Compound	Space group	Case	Method	Surface energy σ [J/m^2]
CoMgLa₂ (001) surface	C2/m, monoclinic	top layer La, then Mg	r2SCAN meta-GGA	0.55
Bi₂TlCl₇ (010) surface	P1̄, triclinic	top layer Cl, then Cl and Cl	r2SCAN+rVV10	0.21
Sn₂Ni₂Nd (100) surface	P4/nmm, tetragonal	top layer Sn2Ni2Nd, then Sn2Ni2Nd	r2SCAN meta-GGA	1.18
anti-rutile dititanium nitride (001) surface	-	top layer Ti₂N, then Ti₂N	r2SCAN meta-GGA	2.93